[PBEsol on rescaled r2SCAN geometries] MoSi2 (space group I4/mmm), S interstitial defect, under 1 bar of S2, if no compound forms (remark: not checked against measurements): common logarithm of the equilibrium S-to-host atom ratio in solid solution at 100 °C = -76.8, common logarithm of the equilibrium S-to-host atom ratio in solid solution at 400 °C = -44.7, common logarithm of the equilibrium S-to-host atom ratio in solid solution at 800 °C = -29.8